Computed values

crystal	symmetry	system	theory	result
In7N2P5	No. 119	-	HSE	theoretical smallest direct gap 0.470 eV
Al2Fe3Ti	No. 123	biaxial ε_∥ = -1.2%, (001) plane	GGA-PBEsol	magnetic moment 0.21 Bohr magnetons per atom
Mg2SSe	No. 122	-	GGA-PBEsol	bulk modulus 53 GPa
Fe5Ni6Al	Immm	-	PET-OMat-S (machine-learned potential)	mean atomic volume 11.3 Å^3/atom
Cu2MgCl4	Fmm2	-	GFN1-xTB (tight binding)	mean atomic volume 23.5 Å^3/atom
SrCs2S2O8	No. 166	-	r²SCAN	formation energy -2.24 eV atom⁻¹
Ag2BiNaCl6	No. 146	6 GPa	r²SCAN	theoretical VBM–CBM gap 3.02 eV
Al2HfZr3C2	No. 164	-	SevenNet-l3i5 (machine-learned potential)	formation energy -0.70 eV atom⁻¹